DFT results

At the r²SCAN-D4/SMD//B3LYP-D4 level, the aqueous cleavage of the Si-O bond of Si(CH2Cl)(OH)2-OSiH3 (a cluster model of a low-k film or a silane's monolayer) by water (helped by H3PO4) (microsolvated by 3 extra waters, 1 mol/L etchant, associative route) (remark: this method missed its lab check) shows a Gibbs energy of the reactant complex relative to the separated reactants (25 °C) of 7.9 kJ/mol, a Gibbs energy of the intermediate relative to the separated reactants (adduct, 25 °C) of 75.0 kJ/mol and a Gibbs energy of the product complex relative to the separated reactants (25 °C) of 24.9 kJ/mol.
At the DLPNO-CCSD(T)/CBS//B3LYP-D4 plus ωB97M-V/SMD solvation level, the aqueous cleavage of the Si-Si bond of SiH3-SiH3 (a cluster model of silicon) by F⁻ (3 further explicit waters, etchant at 1 mol/L, associative path) (remark: this method missed its lab check) shows a Gibbs energy of the reactant complex relative to the separated reactants (25 °C) of 32.7 kJ/mol, a Gibbs energy of the first transition state relative to the separated reactants (Si-F forms, 25 °C) of 66.2 kJ/mol, a Gibbs energy of the first intermediate relative to the separated reactants (adduct, 25 °C) of 64.1 kJ/mol, a Gibbs energy of the second intermediate relative to the separated reactants (with the bond broken and a new group on the center, 25 °C) of 91.7 kJ/mol, a Gibbs energy of the third intermediate relative to the separated reactants (with the bond broken and a new group on the center, 25 °C) of 86.9 kJ/mol and a Gibbs energy of the fourth transition state relative to the separated reactants (H transfer, 25 °C) of 98.0 kJ/mol.
At the ωB97M-V/SMD//B3LYP-D4 level, the aqueous cleavage of the Ga-N bond of Ga(OH)2(H2O)-NH2 (a cluster model of GaN) by HBr (3 further explicit waters, etchant at 1 mol/L, its parts already together, a path on which the metal first binds the new group) (remark: this method missed its lab check; includes the metal's uptake of water; the metal may hold too few waters) shows a Gibbs energy of the reactant complex relative to the separated reactants (25 °C) of -17.9 kJ/mol, a Gibbs energy of the first transition state relative to the separated reactants (Ga-Br forms, 25 °C) of -13.9 kJ/mol, a Gibbs energy of the intermediate relative to the separated reactants (with the bond whole and a new group other than water on the metal, 25 °C) of -25.9 kJ/mol, a Gibbs energy of the second transition state relative to the separated reactants (Ga-N breaks, 25 °C) of 13.7 kJ/mol and a Gibbs energy of the product complex relative to the separated reactants (25 °C) of -30.7 kJ/mol.
At the ωB97M-V/C-PCM//B3LYP-D4 level, the aqueous cleavage of the Si-Sb bond of SiH2(OH)-SbH2 (a cluster model of antimony-doped silicon) by HF (3 further explicit waters, etchant at 1 mol/L, associative path) (remark: this method missed its lab check) shows a Gibbs energy of the reactant complex relative to the separated reactants (25 °C) of 24.4 kJ/mol, a Gibbs energy of the first transition state relative to the separated reactants (Si-F forms and 2 H transfers, 25 °C) of 61.4 kJ/mol, a Gibbs energy of the first intermediate relative to the separated reactants (adduct, 25 °C) of 54.7 kJ/mol, a Gibbs energy of the second intermediate relative to the separated reactants (with the bond broken and a new group on the center, 25 °C) of 31.3 kJ/mol and a Gibbs energy of the product complex relative to the separated reactants (25 °C) of -68.7 kJ/mol.
According to PBE0-D3(BJ)/SMD//B3LYP-D4, the aqueous cleavage of the Zn-O bond of Zn(OH)(H2O)2-OSn(OH)3 (a cluster model of an oxide of In, Ga, Zn or Sn, such as IGZO or ITO) by oxalic acid (microsolvated by 3 extra waters, 1 mol/L etchant, metal binds the entering ligand first) (remark: this method missed its lab check; includes the metal's uptake of water; the metal may hold too few waters; forms with a further bridge, which can be much lower, were left out) has a Gibbs energy of the reactant complex relative to the separated reactants (25 °C) of -119.2 kJ/mol, a Gibbs energy of the first transition state relative to the separated reactants (Zn-O forms, 25 °C) of -103.5 kJ/mol, a Gibbs energy of the first intermediate relative to the separated reactants (with the bond whole and a new group other than water on the metal, 25 °C) of -133.2 kJ/mol, a Gibbs energy of the second intermediate relative to the separated reactants (with the bond whole and a new group other than water on the metal, 25 °C) of -130.0 kJ/mol, a Gibbs energy of the third transition state relative to the separated reactants (Zn-O breaks, 25 °C) of -109.5 kJ/mol and a Gibbs energy of the product complex relative to the separated reactants (25 °C) of -119.7 kJ/mol.
At the LC-ωPBE-D3(BJ)/SMD//B3LYP-D4 level, the aqueous oxidation of the Si-H bond of Si(OSiH3)(SiH3)2-H (a cluster model of silicon's native oxide) by peracetic acid (extra explicit H2O: 3, etchant: 1 mol/L, reaction type: multistep oxidation) (remark: this method missed its lab check) shows a Gibbs energy of the reactant complex relative to the separated reactants (25 °C) of 24.2 kJ/mol, a Gibbs energy of the first transition state relative to the separated reactants (Si-O forms and 2 H transfers, 25 °C) of 65.8 kJ/mol, a Gibbs energy of the intermediate relative to the separated reactants (adduct, 25 °C) of 56.4 kJ/mol, a Gibbs energy of the second transition state relative to the separated reactants (H-O forms, Si-H breaks, O-O breaks and H transfer, 25 °C) of 117.9 kJ/mol and a Gibbs energy of the product complex relative to the separated reactants (25 °C) of -420.9 kJ/mol.
According to LC-ωPBE-D3(BJ)/SMD//B3LYP-D4, the cleavage of the Ge–Si bond by aqueous HF2⁻ in the Ge(SiH3)(OH)2-SiH3 cluster model of SiGe (microsolvated by 2 extra waters, 1 mol/L etchant, associative route) (remark: this method missed its lab check) has a Gibbs energy of the reactant complex relative to the separated reactants (25 °C) of 18.4 kJ/mol, a Gibbs energy of the first transition state relative to the separated reactants (Ge-F forms and 3 H transfers, 25 °C) of 59.5 kJ/mol, a Gibbs energy of the intermediate relative to the separated reactants (adduct, 25 °C) of 42.6 kJ/mol, a Gibbs energy of the second transition state relative to the separated reactants (Ge-Si breaks and 2 H transfers, 25 °C) of 149.5 kJ/mol and a Gibbs energy of the product complex relative to the separated reactants (25 °C) of -19.2 kJ/mol.
According to r²SCAN-D4/SMD//B3LYP-D4, the aqueous oxidation of the Si-H bond of Si(OSiH3)3-H (a cluster model of silicon's native oxide) by ClO⁻ (extra explicit H2O: 3, etchant: 1 mol/L, reaction type: multistep oxidation) (remark: this method missed its lab check) has a Gibbs energy of the reactant complex relative to the separated reactants (25 °C) of 38.0 kJ/mol, a Gibbs energy of the first transition state relative to the separated reactants (Si-O forms, 25 °C) of 40.2 kJ/mol, a Gibbs energy of the intermediate relative to the separated reactants (adduct, 25 °C) of 26.5 kJ/mol, a Gibbs energy of the second transition state relative to the separated reactants (H-O forms, Si-H breaks and O-Cl breaks, 25 °C) of 27.5 kJ/mol and a Gibbs energy of the product complex relative to the separated reactants (25 °C) of -404.2 kJ/mol.
According to PBE0-D3(BJ)/SMD//B3LYP-D4, the aqueous cleavage of the B-O bond of B(OH)2-OB(OH)2 (a cluster model of B2O3) by acid hydrolysis with H3O⁺ (3 further explicit waters, etchant at 1 mol/L, associative path) (remark: this method missed its lab check; probably too high, as the hydronium must stay beside the bond) has a Gibbs energy of the reactant complex relative to the separated reactants (25 °C) of 24.9 kJ/mol, a Gibbs energy of the first transition state relative to the separated reactants (B-O forms, 25 °C) of 63.0 kJ/mol, a Gibbs energy of the first intermediate relative to the separated reactants (adduct, 25 °C) of 52.9 kJ/mol, a Gibbs energy of the second transition state relative to the separated reactants (H transfer, 25 °C) of 56.5 kJ/mol, a Gibbs energy of the second intermediate relative to the separated reactants (adduct, 25 °C) of 58.2 kJ/mol and a Gibbs energy of the third transition state relative to the separated reactants (B-O breaks and H transfer, 25 °C) of 63.1 kJ/mol.
At the r²SCAN-D4/SMD//B3LYP-D4 level, the aqueous cleavage of the Si-N bond of Si(NHSiH3)(NH2)2-NHSiH3 (a cluster model of silicon nitride) by OH⁻ (3 further explicit waters, etchant at 1 mol/L, associative path) (remark: this method missed its lab check) shows a Gibbs energy of the reactant complex relative to the separated reactants (25 °C) of 24.0 kJ/mol, a Gibbs energy of the first transition state relative to the separated reactants (Si-O forms, 25 °C) of 55.8 kJ/mol, a Gibbs energy of the first intermediate relative to the separated reactants (adduct, 25 °C) of 27.8 kJ/mol, a Gibbs energy of the second transition state relative to the separated reactants (H transfer, 25 °C) of 47.6 kJ/mol, a Gibbs energy of the second intermediate relative to the separated reactants (adduct, 25 °C) of 47.9 kJ/mol and a Gibbs energy of the product complex relative to the separated reactants (25 °C) of -18.7 kJ/mol.
According to LC-ωPBE-D3(BJ)/SMD//B3LYP-D4, HOCl-induced Ge–Ge bond oxidation in a GeH2(GeH3)-GeH3 cluster modeling elemental Ge under aqueous conditions (+3 explicit H2O, 1 M etchant, 1-step oxidation) (remark: this method missed its lab check) has a Gibbs energy of the reactant complex relative to the separated reactants (25 °C) of 24.9 kJ/mol, a Gibbs energy of the transition state relative to the separated reactants (2 Ge-O bonds form, Ge-Ge breaks, O-Cl breaks and H transfer, 25 °C) of 173.8 kJ/mol and a Gibbs energy of the product complex relative to the separated reactants (25 °C) of -269.6 kJ/mol.
According to PBE0-D3(BJ)/SMD//B3LYP-D4, the aqueous cleavage of the Si-Si bond of Si(OH)F-Si on an edge of a ten-atom cage cut from silicon and capped with H, as on a (100) face (a cluster model of silicon) by HF (3 further explicit waters, etchant at 1 mol/L, associative path) (remark: this method missed its lab check) has a Gibbs energy of the reactant complex relative to the separated reactants (25 °C) of 11.0 kJ/mol, a Gibbs energy of the first transition state relative to the separated reactants (Si-F forms and 2 H transfers, 25 °C) of 42.9 kJ/mol, a Gibbs energy of the first intermediate relative to the separated reactants (adduct, 25 °C) of 28.6 kJ/mol, a Gibbs energy of the second transition state relative to the separated reactants (Si-Si breaks, 25 °C) of 57.2 kJ/mol, a Gibbs energy of the second intermediate relative to the separated reactants (with the bond broken and a new group on the center, 25 °C) of 44.5 kJ/mol and a Gibbs energy of the product complex relative to the separated reactants (25 °C) of -62.7 kJ/mol.
At the ωB97M-V/C-PCM//B3LYP-D4 level, the aqueous cleavage of the Si-Si bond of SiH(SiH3)2-SiH3 (a cluster model of silicon) by acid hydrolysis with H3O⁺ (3 further explicit waters, etchant at 1 mol/L, direct path with no adduct) (remark: this method missed its lab check; probably too high, as the hydronium must stay beside the bond) shows a Gibbs energy of the reactant complex relative to the separated reactants (25 °C) of 39.7 kJ/mol, a Gibbs energy of the transition state relative to the separated reactants (Si-O forms, Si-Si breaks and 2 H transfers, 25 °C) of 200.2 kJ/mol and a Gibbs energy of the product complex relative to the separated reactants (25 °C) of 1.9 kJ/mol.
At the LC-ωPBE-D3(BJ)/SMD//B3LYP-D4 level, Ge–H bond oxidation in Ge(GeH3)F2-H (Ge cluster model) by aqueous HO2⁻ (extra explicit H2O: 3, etchant: 1 mol/L, reaction type: multistep oxidation) (remark: this method missed its lab check) shows a Gibbs energy of the reactant complex relative to the separated reactants (25 °C) of 22.6 kJ/mol, a Gibbs energy of the intermediate relative to the separated reactants (adduct, 25 °C) of -24.1 kJ/mol, a Gibbs energy of the second transition state relative to the separated reactants (H-O forms, Ge-H breaks, O-O breaks and H transfer, 25 °C) of 110.7 kJ/mol and a Gibbs energy of the product complex relative to the separated reactants (25 °C) of -426.9 kJ/mol.
At the LC-ωPBE-D3(BJ)/SMD//B3LYP-D4 level, the reaction of the silicon oxynitride model cluster Si(NH2)3-OSiH3 with H3PO4 in water to break the Si–O bond (microsolvated by 3 extra waters, 1 mol/L etchant, associative route) (remark: this method missed its lab check) shows a Gibbs energy of the reactant complex relative to the separated reactants (25 °C) of -13.7 kJ/mol, a Gibbs energy of the first transition state relative to the separated reactants (Si-O forms, 25 °C) of 0.3 kJ/mol, a Gibbs energy of the first intermediate relative to the separated reactants (adduct, 25 °C) of -34.2 kJ/mol, a Gibbs energy of the second intermediate relative to the separated reactants (adduct, 25 °C) of 8.0 kJ/mol, a Gibbs energy of the third transition state relative to the separated reactants (Si-O breaks, 25 °C) of 19.4 kJ/mol and a Gibbs energy of the product complex relative to the separated reactants (25 °C) of -20.5 kJ/mol.
At the ωB97M-V/SMD//B3LYP-D4 level, the aqueous cleavage of the Si-N bond of Si(NHSiH3)3-NH2 (a cluster model of silicon nitride) by water (helped by HF) (3 further explicit waters, etchant at 1 mol/L, associative path) (remark: this method missed its lab check) shows a Gibbs energy of the reactant complex relative to the separated reactants (25 °C) of -2.6 kJ/mol, a Gibbs energy of the first transition state relative to the separated reactants (Si-O forms and H transfer, 25 °C) of 39.0 kJ/mol, a Gibbs energy of the intermediate relative to the separated reactants (adduct, 25 °C) of 11.0 kJ/mol and a Gibbs energy of the product complex relative to the separated reactants (25 °C) of -60.9 kJ/mol.
At the ωB97M-V/SMD//B3LYP-D4 level, the aqueous cleavage of the Si-O bond of Si(NH2)(OH)2-OSiH3 (a cluster model of silicon oxynitride) by F⁻ (3 further explicit waters, etchant at 1 mol/L, associative path) (remark: this method missed its lab check) shows a Gibbs energy of the reactant complex relative to the separated reactants (25 °C) of 17.5 kJ/mol, a Gibbs energy of the first transition state relative to the separated reactants (Si-F forms, 25 °C) of 35.4 kJ/mol, a Gibbs energy of the intermediate relative to the separated reactants (adduct, 25 °C) of 24.8 kJ/mol, a Gibbs energy of the second transition state relative to the separated reactants (Si-O breaks, 25 °C) of 61.0 kJ/mol and a Gibbs energy of the product complex relative to the separated reactants (25 °C) of 12.1 kJ/mol.
According to r²SCAN-D4/SMD//B3LYP-D4, Si–O bond scission in Si(OH)2F-OSiH3, a molecular model of SiO2, via acidic hydrolysis with H3O⁺ in water (microsolvated by 3 extra waters, 1 mol/L etchant, associative route) (remark: this method missed its lab check; probably too high, as the hydronium must stay beside the bond) has a Gibbs energy of the reactant complex relative to the separated reactants (25 °C) of 26.2 kJ/mol, a Gibbs energy of the first intermediate relative to the separated reactants (adduct, 25 °C) of 57.4 kJ/mol, a Gibbs energy of the second transition state relative to the separated reactants (2 H transfers, 25 °C) of 74.8 kJ/mol, a Gibbs energy of the second intermediate relative to the separated reactants (adduct, 25 °C) of 73.0 kJ/mol, a Gibbs energy of the third transition state relative to the separated reactants (Si-O breaks, 25 °C) of 77.1 kJ/mol and a Gibbs energy of the product complex relative to the separated reactants (25 °C) of 49.6 kJ/mol.
At the ωB97M-V/SMD//B3LYP-D4 level, the aqueous cleavage of the Si-C bond of Si(OH)3-CH=CH2 (a cluster model of a low-k film, as made or after a plasma) by F⁻ (microsolvated by 3 extra waters, 1 mol/L etchant, associative route) (remark: this method missed its lab check) shows a Gibbs energy of the reactant complex relative to the separated reactants (25 °C) of 17.7 kJ/mol, a Gibbs energy of the first transition state relative to the separated reactants (Si-F forms, 25 °C) of 51.6 kJ/mol, a Gibbs energy of the intermediate relative to the separated reactants (adduct, 25 °C) of 40.7 kJ/mol, a Gibbs energy of the second transition state relative to the separated reactants (Si-C breaks and 2 H transfers, 25 °C) of 141.2 kJ/mol and a Gibbs energy of the product complex relative to the separated reactants (25 °C) of -63.8 kJ/mol.
According to LC-ωPBE-D3(BJ)/SMD//B3LYP-D4, the cleavage of the Y–O bond by H3PO4 in water for the Y(OH)2(H2O)-OY(OH)2(H2O) cluster model of Y2O3 (microsolvated by 3 extra waters, 1 mol/L etchant, metal binds the entering ligand first) (remark: this method missed its lab check; includes the metal's uptake of water; the metal may hold too few waters; forms with a further bridge, which can be much lower, were left out) has a Gibbs energy of the reactant complex relative to the separated reactants (25 °C) of -114.9 kJ/mol, a Gibbs energy of the first intermediate relative to the separated reactants (with the bond whole and a new group other than water on the metal, 25 °C) of -138.7 kJ/mol, a Gibbs energy of the second intermediate relative to the separated reactants (with the bond whole and a new group other than water on the metal, 25 °C) of -147.3 kJ/mol, a Gibbs energy of the third transition state relative to the separated reactants (Y-O forms, 25 °C) of -129.1 kJ/mol, a Gibbs energy of the third intermediate relative to the separated reactants (with the bond whole and a new group other than water on the metal, 25 °C) of -134.7 kJ/mol and a Gibbs energy of the fourth transition state relative to the separated reactants (H transfer, 25 °C) of -134.6 kJ/mol.
According to PBE0-D3(BJ)/SMD//B3LYP-D4, the aqueous cleavage of the Si-O bond of Si(OH)2F-OSi(OH)3 (a cluster model of SiO2) by water (helped by acetic acid) (microsolvated by 3 extra waters, 1 mol/L etchant, associative route) (remark: this method missed its lab check) has a Gibbs energy of the reactant complex relative to the separated reactants (25 °C) of -8.2 kJ/mol, a Gibbs energy of the first transition state relative to the separated reactants (Si-O forms, 25 °C) of 33.2 kJ/mol, a Gibbs energy of the first intermediate relative to the separated reactants (adduct, 25 °C) of 27.7 kJ/mol, a Gibbs energy of the second transition state relative to the separated reactants (2 H transfers, 25 °C) of 50.8 kJ/mol, a Gibbs energy of the second intermediate relative to the separated reactants (adduct, 25 °C) of 43.5 kJ/mol and a Gibbs energy of the third transition state relative to the separated reactants (Si-O breaks, 25 °C) of 50.5 kJ/mol.
According to ωB97M-V/SMD//B3LYP-D4, the aqueous oxidation of the Si-Si bond of SiH(OSiH3)(SiH3)-SiH3 (a cluster model of silicon's native oxide) by peracetic acid (3 further explicit waters, etchant at 1 mol/L, multistep oxidation) (remark: this method missed its lab check) has a Gibbs energy of the reactant complex relative to the separated reactants (25 °C) of 25.1 kJ/mol, a Gibbs energy of the first transition state relative to the separated reactants (Si-O forms and 2 H transfers, 25 °C) of 64.6 kJ/mol, a Gibbs energy of the intermediate relative to the separated reactants (adduct, 25 °C) of 56.6 kJ/mol, a Gibbs energy of the second transition state relative to the separated reactants (Si-O forms, Si-Si breaks and O-O breaks, 25 °C) of 87.6 kJ/mol and a Gibbs energy of the product complex relative to the separated reactants (25 °C) of -505.9 kJ/mol.
At the PBE0-D3(BJ)/SMD//B3LYP-D4 level, the cleavage of the Ge–Si bond by aqueous NH2O⁻ in the Ge(SiH3)(OH)2-SiH3 cluster model of SiGe (microsolvated by 3 extra waters, 1 mol/L etchant, associative route) (remark: this method missed its lab check) shows a Gibbs energy of the reactant complex relative to the separated reactants (25 °C) of -8.5 kJ/mol, a Gibbs energy of the first transition state relative to the separated reactants (Ge-O forms and H transfer, 25 °C) of 10.6 kJ/mol, a Gibbs energy of the first intermediate relative to the separated reactants (adduct, 25 °C) of 8.6 kJ/mol, a Gibbs energy of the second transition state relative to the separated reactants (Ge-Si breaks, 25 °C) of 79.2 kJ/mol, a Gibbs energy of the second intermediate relative to the separated reactants (with the bond broken and a new group on the center, 25 °C) of 68.2 kJ/mol and a Gibbs energy of the third transition state relative to the separated reactants (H transfer, 25 °C) of 70.3 kJ/mol.
At the ωB97M-V/C-PCM//B3LYP-D4 level, the aqueous cleavage of the B-F bond of [BF3-F]⁻ by acid hydrolysis with H3O⁺ (3 further explicit waters, etchant at 1 mol/L, direct path with no adduct) (remark: this method missed its lab check) shows a Gibbs energy of the reactant complex relative to the separated reactants (25 °C) of 23.9 kJ/mol, a Gibbs energy of the transition state relative to the separated reactants (B-O forms, B-F breaks and 2 H transfers, 25 °C) of 107.2 kJ/mol and a Gibbs energy of the product complex relative to the separated reactants (25 °C) of 46.6 kJ/mol.
According to DLPNO-CCSD(T)/CBS//B3LYP-D4 plus ωB97M-V/SMD solvation, the aqueous cleavage of the Si-B bond of Si(OH)3-BH3⁻ (a cluster model of boron-doped silicon) by water (3 further explicit waters, in pure water, direct path with no adduct) (remark: this method missed its lab check) has a Gibbs energy of the reactant complex relative to the separated reactants (25 °C) of 15.9 kJ/mol, a Gibbs energy of the first transition state relative to the separated reactants (2 H transfers, 25 °C) of 149.5 kJ/mol, a Gibbs energy of the first intermediate relative to the separated reactants (with the bond whole, 25 °C) of 76.7 kJ/mol, a Gibbs energy of the second transition state relative to the separated reactants (2 H transfers, 25 °C) of 79.5 kJ/mol, a Gibbs energy of the second intermediate relative to the separated reactants (with the bond whole, 25 °C) of 30.9 kJ/mol and a Gibbs energy of the third transition state relative to the separated reactants (Si-O forms, Si-B breaks and 3 H transfers, 25 °C) of 64.0 kJ/mol.
At the r²SCAN-D4/SMD//B3LYP-D4 level, the aqueous cleavage of the Si-O bond of Si(NHSiH3)(OSiH3)(OH)-OSiH3 (a cluster model of silicon oxynitride) by water (3 further explicit waters, in pure water, associative path) (remark: this method missed its lab check) shows a Gibbs energy of the reactant complex relative to the separated reactants (25 °C) of 8.9 kJ/mol, a Gibbs energy of the first intermediate relative to the separated reactants (adduct, 25 °C) of 44.3 kJ/mol, a Gibbs energy of the second intermediate relative to the separated reactants (adduct, 25 °C) of 67.5 kJ/mol, a Gibbs energy of the third intermediate relative to the separated reactants (adduct, 25 °C) of 67.6 kJ/mol and a Gibbs energy of the product complex relative to the separated reactants (25 °C) of 22.1 kJ/mol.
At the PBE0-D3(BJ)/SMD//B3LYP-D4 level, the cleavage of the Si–O bond by H3PO4 in water for the Si(OH)F2-OSiH3 cluster model of SiO2 (microsolvated by 3 extra waters, 1 mol/L etchant, associative route) (remark: this method missed its lab check) shows a Gibbs energy of the reactant complex relative to the separated reactants (25 °C) of 7.3 kJ/mol, a Gibbs energy of the first transition state relative to the separated reactants (Si-O forms, 25 °C) of 36.4 kJ/mol, a Gibbs energy of the first intermediate relative to the separated reactants (adduct, 25 °C) of 26.6 kJ/mol, a Gibbs energy of the second intermediate relative to the separated reactants (adduct, 25 °C) of 46.4 kJ/mol, a Gibbs energy of the third transition state relative to the separated reactants (Si-O breaks, 25 °C) of 49.0 kJ/mol and a Gibbs energy of the product complex relative to the separated reactants (25 °C) of 34.3 kJ/mol.
According to PBE0-D3(BJ)/SMD//B3LYP-D4, Ge–O bond cleavage in Ge(OH)2F-OSiH3 (a cluster model of SiGe oxide) by HF in aqueous solution (microsolvated by 3 extra waters, 1 mol/L etchant, associative route) (remark: this method missed its lab check) has a Gibbs energy of the reactant complex relative to the separated reactants (25 °C) of 13.7 kJ/mol, a Gibbs energy of the first transition state relative to the separated reactants (Ge-F forms and H transfer, 25 °C) of 25.0 kJ/mol, a Gibbs energy of the first intermediate relative to the separated reactants (adduct, 25 °C) of 1.4 kJ/mol, a Gibbs energy of the second transition state relative to the separated reactants (Ge-O forms and H transfer, 25 °C) of 27.7 kJ/mol, a Gibbs energy of the second intermediate relative to the separated reactants (adduct, 25 °C) of 12.7 kJ/mol and a Gibbs energy of the third intermediate relative to the separated reactants (adduct, 25 °C) of 36.8 kJ/mol.
According to r²SCAN-D4/SMD//B3LYP-D4, the cleavage of the Ge–Sn bond by aqueous OH⁻ in the Ge(OH)3-SnH3 cluster model of GeSn (microsolvated by 3 extra waters, 1 mol/L etchant, associative route) (remark: this method missed its lab check) has a Gibbs energy of the reactant complex relative to the separated reactants (25 °C) of 2.2 kJ/mol, a Gibbs energy of the first transition state relative to the separated reactants (Ge-O forms, 25 °C) of 26.7 kJ/mol, a Gibbs energy of the first intermediate relative to the separated reactants (adduct, 25 °C) of 12.5 kJ/mol, a Gibbs energy of the second transition state relative to the separated reactants (Ge-Sn breaks, 25 °C) of 40.9 kJ/mol, a Gibbs energy of the second intermediate relative to the separated reactants (with the bond broken and a new group on the center, 25 °C) of 21.3 kJ/mol and a Gibbs energy of the third transition state relative to the separated reactants (H transfer, 25 °C) of 56.9 kJ/mol.
According to ωB97M-V/SMD//B3LYP-D4, the aqueous cleavage of the Si-Si bond of Si(SiH3)2(OH)-SiH3 (a cluster model of silicon) by NH3 (3 further explicit waters, etchant at 1 mol/L, direct path with no adduct) (remark: this method missed its lab check) has a Gibbs energy of the reactant complex relative to the separated reactants (25 °C) of 20.9 kJ/mol, a Gibbs energy of the first transition state relative to the separated reactants (Si-N forms and Si-Si breaks, 25 °C) of 117.5 kJ/mol, a Gibbs energy of the intermediate relative to the separated reactants (with the bond broken and a new group on the center, 25 °C) of 105.7 kJ/mol, a Gibbs energy of the second transition state relative to the separated reactants (H transfer, 25 °C) of 106.3 kJ/mol and a Gibbs energy of the product complex relative to the separated reactants (25 °C) of -34.7 kJ/mol.
According to ωB97M-V/C-PCM//B3LYP-D4, aqueous-phase scission of the germanium–silicon bond in GeH(SiH3)(OH)-SiH3 (a molecular model for SiGe) by the F⁻ ion (with 3 extra water molecules treated explicitly, 1 mol L⁻¹ etchant, direct pathway involving no adduct) (remark: this method missed its lab check) has a Gibbs energy of the reactant complex relative to the separated reactants (25 °C) of 24.9 kJ/mol, a Gibbs energy of the intermediate relative to the separated reactants (with the bond broken and a new group on the center, 25 °C) of 126.5 kJ/mol, a Gibbs energy of the second transition state relative to the separated reactants (H transfer, 25 °C) of 129.6 kJ/mol and a Gibbs energy of the product complex relative to the separated reactants (25 °C) of 15.1 kJ/mol.
At the ωB97M-V/SMD//B3LYP-D4 level, Ge–Si bond cleavage in GeH2(SiH3)-SiH3 (SiGe cluster model) by HF2⁻ and NH4⁺ in aqueous solution (with 3 extra waters treated explicitly, 1 mol L⁻¹ preassembled etchant, direct pathway involving no adduct) (remark: this method missed its lab check) shows a Gibbs energy of the reactant complex relative to the separated reactants (25 °C) of 25.9 kJ/mol, a Gibbs energy of the transition state relative to the separated reactants (Ge-F forms, Ge-Si breaks and H transfer, 25 °C) of 165.0 kJ/mol and a Gibbs energy of the product complex relative to the separated reactants (25 °C) of 22.8 kJ/mol.